Calculations on the reaction O-[C3H9Si]* + Ta(NMe2)5 → O-Ta(NMe2)4* + [C3H9Si]NMe2 (Ta(NMe2)5 = pentakis(dimethylamido)tantalum) at a full inhibitor layer of (dimethylamino)trimethylsilane (bound by SiMe3(NMe2) + H* → SiC3H9* + C2H7N; 2.8 per nm²), less one molecule per cell, on amorphous SiO2 with 4.1 OH per nm² (1.45 nm² cell, gas at 10 Pa) with transition-state theory on HSE06-D3(BJ)//r2SCAN+rVV10 (remark: not checked against measurements; a higher saddle may lie on the way; one patch of a glass that a learned potential made; the slab has a lower form; with estimated vibrations) yield a log₁₀ of the net reaction rate per surface site (s⁻¹) at 150 °C, side reactions ignored of -34.3, a log₁₀ of the net reaction rate per surface site (s⁻¹) at 250 °C, side reactions ignored of -28.6 and a log₁₀ of the net reaction rate per surface site (s⁻¹) at 350 °C, side reactions ignored of -24.8.
Calculations on the reaction O-H* + MoO2Cl2 → O-MoO2Cl* + HCl at a full inhibitor layer of bis(dimethylamino)dimethylsilane (bound by SiMe2(NMe2)2 + H* → SiC4H12N* + C2H7N; 2.0 per nm²) on β-Si3N4(0001) with 6.0 OH and 6.0 NH per nm² (1.50 nm² cell, gas at 10 Pa) with transition-state theory on rev-vdW-DF2//r2SCAN+rVV10 (remark: not checked against measurements; an unconfirmed saddle; the slab has a lower form; with estimated vibrations) yield a log₁₀ of the net reaction rate per surface site (s⁻¹) at 250 °C, side reactions ignored of -13.3, a log₁₀ of the net reaction rate per surface site (s⁻¹) at 400 °C, side reactions ignored of -10.7 and a log₁₀ of the net reaction rate per surface site (s⁻¹) at 550 °C, side reactions ignored of -9.0.
With transition-state theory on optB88-vdW//r2SCAN+rVV10, we obtain for the reaction Ru(EtCp)2 → C14H17Ru* + H* (by C-H scission; Ru(EtCp)2 = bis(ethylcyclopentadienyl)ruthenium) at a full inhibitor layer of acetic acid (bound by AcOH → C2H3O2* + ½ H2; 7.6 per nm²) on clean Ru(0001) surface (supercell area 1.57 nm², p_gas = 10 Pa) (remark: not checked against measurements; from a constrained structure, not a true saddle; the final products' energy is unknown; the inhibitors move aside, over an unknown barrier; with estimated vibrations) a log₁₀ of the net reaction rate per surface site (s⁻¹) at 150 °C, side reactions ignored of -37.9, a log₁₀ of the net reaction rate per surface site (s⁻¹) at 250 °C, side reactions ignored of -31.0 and a log₁₀ of the net reaction rate per surface site (s⁻¹) at 350 °C, side reactions ignored of -26.3.
With transition-state theory on HSE06-D3(BJ)//r2SCAN+rVV10, we obtain for the reaction O-H* + MoO2Cl2 → O-MoO2Cl* + HCl at a full inhibitor layer of ethanol (bound by EtOH + OH* → C2H5O* + H2O; 5.4 per nm²), less one molecule per cell, on OH-terminated amorphous Al2O3 (7.2 OH nm⁻²) (supercell area 1.11 nm², p_gas = 10 Pa) (remark: not checked against measurements; one patch of a glass that a learned potential made; the slab has a lower form; with estimated vibrations) a log₁₀ of the net reaction rate per surface site (s⁻¹) at 250 °C, side reactions ignored of 3.7, a log₁₀ of the net reaction rate per surface site (s⁻¹) at 400 °C, side reactions ignored of 2.6 and a log₁₀ of the net reaction rate per surface site (s⁻¹) at 550 °C, side reactions ignored of 2.0.
With transition-state theory on optB88-vdW//r2SCAN+rVV10, we obtain for the reaction HfCp(NMe2)3 → C11H22HfN3* + H* (by C-H scission; HfCp(NMe2)3 = (cyclopentadienyl)tris(dimethylamido)hafnium) at a full inhibitor layer of acetic acid (bound by AcOH → C2H3O2* + ½ H2; 7.4 per nm²) on clean W(110) surface (supercell area 1.48 nm², p_gas = 10 Pa) (remark: not checked against measurements; from a constrained structure, not a true saddle; the final products' energy is unknown; the inhibitors move aside, over an unknown barrier; with estimated vibrations) a log₁₀ of the net reaction rate per surface site (s⁻¹) at 150 °C, side reactions ignored of -49.4, a log₁₀ of the net reaction rate per surface site (s⁻¹) at 250 °C, side reactions ignored of -41.3 and a log₁₀ of the net reaction rate per surface site (s⁻¹) at 350 °C, side reactions ignored of -35.8.
Calculations on the reaction O-H* + InMe3 → O-InMe2* + CH4 (InMe3 = trimethylindium) on OH-terminated amorphous HfO2 (6.7 OH nm⁻²) (supercell area 1.19 nm², p_gas = 10 Pa) with transition-state theory on rev-vdW-DF2//r2SCAN+rVV10 (remark: this method missed its lab check on sticking probabilities; one patch of a glass that a learned potential made) yield a log₁₀ of the net reaction rate per surface site (s⁻¹) at 150 °C, side reactions ignored of 4.3, a log₁₀ of the net reaction rate per surface site (s⁻¹) at 250 °C, side reactions ignored of 3.8, a log₁₀ of the net reaction rate per surface site (s⁻¹) at 350 °C, side reactions ignored of 3.0 and a log₁₀ of the net reaction rate per surface site (s⁻¹) at 450 °C, side reactions ignored of 2.4.